Calculated properties

Task: estimate the hybrid DFT (HSE06) result for monoclinic GeN2Sr(001) [#14] (film thickness 10.5 Å).
Answer: ⟨d_NN⟩ 1.978 Å, slab thickness between the outermost nuclei 9.505 Å and closest atom–atom distance 1.777 Å